{"formula": "hydroxylated monoclinic HfO₂(-111) (2.3 terminal and 2.3 bridging OH per nm²) with 6.1 HCl per nm² added", "case": "recoil ejection of HCl from the surface, HCl launched outward along the normal with 0.3374 eV, all its atoms at one velocity, no covalent anchoring, Cl topmost atom, cell area 1.31 nm², 0 K, one run", "xc": "r2SCAN molecular dynamics", "maximum magnitude of the restoring force acting on the outgoing HCl [eV/Å]": 0.19, "upward displacement of the HCl at maximum restoring force [Å]": 0.52, "polar emission angle of HCl on clearing the surface [degrees]": 12, "parallel kinetic energy E_∥ of HCl on clearing the surface [eV]": 0.00, "rovibrational kinetic energy of HCl as it clears the surface [eV]": 0.00, "substrate kinetic energy as HCl escapes from the surface [eV]": 0.00}